Computed values

We ran AM05 on orthorhombic titanium niobium silicide (Ti₃Nb₃Si₄) (space group Amm2, No. 38) (remark: doubtful: it includes the strain energy of another functional's geometry) and found that its E_form is -0.84 eV per atom. We ran LDA (VWN) on Ti4VPd3 (space group P4/mmm) and found that its N(E) within ~0.2 eV of EF is 1.196 states/eV per atom. When Ag2AlBO4 (space group I-4) is calculated with r2SCAN+rVV10, the calculated smallest direct gap is 1.582 eV. When rhombohedral InGa₄N₃As₂ (space group R3m, No. 160) is calculated with r2SCAN meta-GGA, the atomic volume is 16.4 Å3/atom. When monoclinic Ba₂Sr₂Ag₄Sb₃As (space group Cm, No. 8) is calculated with HSE06 hybrid DFT, the mixing energy relative to BaSrAg₂Sb₂ and BaSrAg₂As₂ in the P-3m1 structure is 8.481 meV per atom. We ran r2SCAN meta-GGA on monoclinic KRbLaBiSe₄ (space group P2/m, No. 10) (remark: doubtful) and found that its CBM effective mass is 0.38 m_0. We ran PBEsol+SOC on tetragonal intermetallic Ir₁₀CoNi (space group I4/mmm, No. 139) and found that its N(E) within ~0.4 eV of EF is 1.115 states/eV per atom, its maximum local spin moment is 1.385 μB and its maximum absolute m_orb over all atomic sites is 0.091 μB. We ran PET-MAD-S 1.6 (machine-learned potential) on CaMgZnAl (space group F-43m) (at 4.5 GPa) and found that its lowest q = 0 optical phonon frequency ν_opt (minus sign if imaginary) is 120.6 cm⁻¹. We ran r2SCAN meta-GGA on Ga2PSb (space group Pmc21) (on the lattice of Al2PSb) and found that its calculated bandgap energy is 0.47 eV. When monoclinic thallium hafnium bromide (Tl₂HfBr₆) (space group C2/m, No. 12) is calculated with HSE06 hybrid DFT (remark: doubtful: it includes the strain energy of another functional's geometry), the E_form is -1.40 eV per atom. We ran GGA-PBEsol on trigonal V₆CO₂ (space group P-31m, No. 162) (lattice fixed to that of Ti₆CO₂) (remark: doubtful) and found that its ab-plane electron-phonon resistivity at 300 K is 117.7 uOhm cm, its phonon-limited resistivity along the c axis at 300 K is 53.25 uOhm cm, its λe-ph is 0.766 and its electron mean free path λ (300 K) is 1.453 nm. When Li2ZnBrCl3 (space group Cm) is calculated with DD-r2SCANH+SOC, the calculated bandgap energy is 7.49 eV. We ran r2SCAN+D3(BJ) on monoclinic magnesium cadmium zinc oxide (MgCdZnO₃) (space group Cm, No. 8) and found that its calculated bandgap energy is 1.34 eV. We ran rVV10 on V4I3Br5 (space group Cm) (remark: not the ground state) and found that its GH is 12.58 GPa, its isotropic Young's modulus in the Voigt–Reuss–Hill (VRH) scheme is 32.24 GPa, its largest normal-mode wavenumber at the simulation cell's Brillouin-zone center is 231.1 cm⁻¹, its maximum local spin moment is 2.696 μB, its mixing energy relative to VI₂ and VBr₂ in the P-3m1 structure is 11.50 meV per atom and its Voigt-Reuss-Hill Poisson ratio ν_VRH is 0.281. We ran BLYP on trigonal barium indium germanide (BaInGe) (space group P3m1, No. 156) (remark: doubtful: it includes the strain energy of another functional's geometry) and found that its E_form is -0.48 eV per atom. When titanium nitride (TiN) (+2.4% (111) biaxial strain) is calculated with GGA-PBEsol, the intrinsic resistivity at 300 K is 16.8 uOhm cm. As measured, unstrained TiN (face-centred cubic, Fm-3m) has a resistivity of 25 μΩ cm (298 K). We ran DFT-LDA on orthorhombic intermetallic ScRhPtAu (space group Pmmm, No. 47) and found that its N(E) within ~0.2 eV of EF is 0.820 states/eV per atom and its average Fermi velocity is 3.199 10⁵ m/s. We ran DFT-LDA on cubic manganese sulfide (MnS₂) (space group Pa-3, No. 205) and found that its magnetic moment is 0.33 μB per atom. We ran r2SCAN meta-GGA on rhombohedral ordered BiTe₀.₅S₀.₅ (space group R3m, No. 160) and found that its atomic volume is 28.8 Å3/atom. We ran HSE06 hybrid DFT on monoclinic Al₃PAsSb (space group Cm, No. 8) (at 1 GPa) and found that its atomic volume is 23.6 Å3/atom. We ran SevenNet-l3i5 (machine-learned potential) on cubic intermetallic MgScCu₄ (space group F-43m, No. 216) and found that its GH is 35.00 GPa, its isotropic Young's modulus in the Voigt–Reuss–Hill (VRH) scheme is 94.68 GPa, its stiffness matrix element C11 is 139.8 GPa, its stiffness matrix element C12 is 90.63 GPa, its stiffness matrix element C44 is 44.35 GPa and its Voigt-Reuss-Hill Poisson ratio ν_VRH is 0.352. When orthorhombic lanthanum cobalt silver silicide (La₂Co₃AgSi₄) (space group C222, No. 21) is calculated with mBEEF (remark: doubtful: it includes the strain energy of another functional's geometry), the E_form is -0.57 eV per atom. When tetragonal intermetallic Ag₂LaPtGa (space group I4mm, No. 107) is calculated with GGA-PBEsol, the lowest q = 0 optical phonon frequency ν_opt (minus sign if imaginary) is 87.22 cm⁻¹, the ab-plane electron-phonon resistivity at 300 K is 21.55 uOhm cm, the phonon-limited resistivity along the c axis at 300 K is 21.93 uOhm cm, the λe-ph is 0.279 and the electron mean free path λ (300 K) is 9.393 nm. When tetragonal lanthanum iridium arsenide (LaIrAs) (space group I4₁md, No. 109) (-1% (100) biaxial strain) is calculated with MN15-L, the N(E) within ~0.2 eV of EF is 0.533 states/eV per atom. When Cs2Li2SSe (space group P4mm) is calculated with GGA-PBEsol, the Debye temperature from elastic constants is 205.8 K. When AlGa3S4Te2 (space group Cm) is calculated with PET-OMAD-S (machine-learned potential), the bulk modulus B is 27 GPa. We ran AM05 on trigonal scandium sulfide (Sc₂S) (space group P-3m1, No. 164) and found that its N(E) within ~0.2 eV of EF is 0.941 states/eV per atom and its average Fermi velocity is 2.171 10⁵ m/s. When orthorhombic cesium lithium fluoride (CsLi₂F₃) (space group Immm, No. 71) (lattice fixed to that of RbLi₂F₃) is calculated with GGA-PBEsol, the total (electronic + ionic) dielectric constant is 7.8. We ran EV93 on KAgAcScSe4 (space group P2/m) and found that its average ε∞ is 6.700 and its polarization-averaged long-wavelength refractive index is 2.588. When rhombohedral cesium gold bromide (Cs₂AuBr) (space group R-3m, No. 166) is calculated with r2SCAN meta-GGA (remark: without LO-TO splitting), the top zone-centre optical mode is 78 cm⁻¹. When GePb3C3Sn (space group Cm) is calculated with HSEsol, the atomic volume is 19.9 Å3/atom. We ran DFT-LDA on orthorhombic Sc₂Se₂Te (space group Immm, No. 71) and found that its lowest q = 0 optical phonon frequency ν_opt (minus sign if imaginary) is 53.13 cm⁻¹.